DFT results

We ran DFT (PBEsol) on Sr$_{4}$SnTe$_{5}$ in C2/m (carriers: holes, per-atom: 0.1) and found that its superconducting transition temperature at a doping of 0.1 holes per atom is 12.2 K, its T$_{c}$ (anisotropic, 0.1 holes/atom) is 12.0 K, its EPC constant λ for p-type doping of 0.1 holes/atom is 2.08 and its electron-phonon-coupling-weighted log-average phonon energy at a hole concentration of 0.1 per atom is 6.2 meV. When LiAg$_{2}$Sb in Pmmn is calculated with r2SCAN meta-GGA, the modulus of rigidity is 27 GPa and the Young's modulus is 71 GPa. When the (20$\bar{2}$1) facet of calcium selenide (CaSe) in P6$_{3}$/mmc is calculated with r2SCAN meta-GGA, the surface formation energy is 0.72 J/m2. We ran r2SCAN meta-GGA on the (0 1 0) facet of SrNb$_{2}$O$_{4}$ in Pbcm and found that its surface formation energy is 1.17 J/m2. When Cu$_{2}$BeGeTe$_{4}$ in I$\bar{4}$ is calculated with AMSET without the carriers' screening of phonons (r2SCAN's bands fitted to HSE06's, with spin-orbit coupling), the electron mobility at 300 K (AMSET) is 861 cm²/Vs, the thermoelectric power from AMSET for 10¹⁹ electrons/cm³ at 300 K is -244 μV K⁻¹, the AMSET electron mobility along the second-best axis at 300 K is 823 cm²/Vs, the 1/τ$_{POP}$ (electrons, pure crystal, 300 K) is 5.3 per ps, the fraction of electron scattering due to polar phonons in the pure crystal at 300 K is 80 % and the σ (AMSET, n$_{e}$ = 10¹⁹ cm⁻³, T = 300 K) is 505 S/cm. We ran r2SCAN meta-GGA on RbBa2GeO4F in I4/mcm and found that its low-frequency dielectric constant is 12.3. We ran r2SCAN meta-GGA on Lu$_{3}$Au$_{3}$Bi$_{4}$ in I$\bar{4}$3d and found that its magnetic moment is 0.00 μ_B/atom. We ran r2SCAN meta-GGA on the (102) surface of HgZnBe2S4 in I-42m and found that its ionization potential is 6.26 eV.